Simulation summary

| Crystal | Symmetry | Functional | Remark | Result | experimental value |
|---|---|---|---|---|---|
| vertical BiTeCl/HfSeS heterostructure of monolayers | - | r²SCAN+rVV10 | - | E_bind 10.6 meV/Å²; interlayer distance 3.25 angstrom; dipole-induced potential step at the interface -0.0300 eV | - |
| BaS(100) [Fm3̄m] grown on Rb₂CaH₄(001) [I4/mmm] | - | r²SCAN+rVV10 with HSE06 band edges | - | valence band offset ΔE_v (positive if lower in Rb₂CaH₄) 0.557 eV; conduction band offset ΔE_c (positive if lower in Rb₂CaH₄) -0.805 eV | - |
| Pd₁₃Te₃(100) [Fd3̄m]/MgO(100) [Fm3̄m] interface | - | r²SCAN+rVV10 with HSE06 band edges | this method failed a lab check: a barrier's change between two metals on one substrate | E_c − E_F at the interface 3.88 eV; E_F − E_v at the interface 2.82 eV | - |
| normal spinel magnesium orthostannate | - | DFT-r2SCAN | - | crystallographic density D_x 4.88 g cm⁻³; decomposition energy (negative if stable) 37 meV/atom; cohesive energy of the solid 5.05 eV per atom | density 4.74 g/cm³ |
| P42/mnm CrO2(101) on Fm-3m VH2(111) | - | r²SCAN+rVV10 | - | shortest interatomic distance across the interface 1.78 angstrom; work function of CrO₂ minus that of VH₂ 1.41 eV | - |
| RbO(011) [Immm] grown on Bi₂Te₂S(0001) [R3̄m] | - | r²SCAN+rVV10 with HSE06 band edges | - | valence band offset ΔE_v (positive if lower in Bi₂Te₂S) 0.347 eV; conduction band offset ΔE_c (positive if lower in Bi₂Te₂S) 3.61 eV | - |
| LiCl(100) [Fm3̄m]/Y₂O₃(110) [Ia3̄] interface, fit 2 | - | r²SCAN+rVV10 | - | work of separation per unit area 1.05 J/m^2; shortest interatomic distance across the interface 1.86 angstrom; interfacial dipole shift 1.65 eV | - |
| Ti(101̄1) [P6₃/mmc]/RbI(100) [Fm3̄m] interface | - | r²SCAN+rVV10 | - | shortest interatomic distance across the interface 2.97 angstrom; interfacial dipole shift 1.85 eV | - |
| C14 Laves phase ScRe₂ | - | DFT-r2SCAN | - | ΔE_f -0.38 eV per atom | - |
| interface of Hg₀.₆₈₇₅Zn₀.₃₁₂₅S₀.₀₆₂₅Te₀.₉₃₇₅ with Zn₀.₁₂₅Cd₀.₈₇₅Se₀.₃₇₅Te₀.₆₂₅ (substrate: CdTe(001)) | - | HSE06+SOC | - | conduction band offset ΔE_c (positive if lower in Hg₀.₆₈₇₅Zn₀.₃₁₂₅S₀.₀₆₂₅Te₀.₉₃₇₅) 0.495 eV; valence band offset ΔE_v (positive if lower in Zn₀.₁₂₅Cd₀.₈₇₅Se₀.₃₇₅Te₀.₆₂₅) 0.423 eV; computed band gap E_g of Hg₀.₆₈₇₅Zn₀.₃₁₂₅S₀.₀₆₂₅Te₀.₉₃₇₅ 0.143 eV; computed band gap E_g of Zn₀.₁₂₅Cd₀.₈₇₅Se₀.₃₇₅Te₀.₆₂₅ 1.06 eV | - |
| vertical BiBrTe/antimonene heterostructure of monolayers | - | r²SCAN+rVV10 | - | E_bind 11.6 meV/Å²; interlayer distance 3.73 angstrom; dipole-induced potential step at the interface -0.00436 eV | - |
| PdSi on Si(110) | - | DFT-r2SCAN | - | interfacial energy σ 0.988 J/m^2 | - |
| CuAlTe₂(110) [I4̄2d] grown on CuI(110) [F4̄3m] | - | r²SCAN+rVV10 with HSE06 band edges | - | valence band offset ΔE_v (positive if lower in CuI) 0.439 eV; conduction band offset ΔE_c (positive if lower in CuI) -0.00546 eV | - |
| ScB₂(101̄1) [P6/mmm]/HfO₂(111) [Fm3̄m] interface | - | r²SCAN+rVV10 with HSE06 band edges | this method failed a lab check: a barrier's change between two metals on one substrate | E_c − E_F at the interface 1.13 eV; E_F − E_v at the interface 4.30 eV | - |
| PdHf₃O₈ | P2, no. 3 | DFT-r2SCAN | - | modulus of elasticity in shear 78 GPa; Young's modulus E 205 GPa | - |
| Fm-3m BaTe(100) on Pnma SrCaSn(100) | - | r²SCAN+rVV10 with HSE06 band edges | - | valence band offset ΔE_v (positive if lower in SrCaSn) -1.84 eV; conduction band offset ΔE_c (positive if lower in SrCaSn) -0.411 eV | - |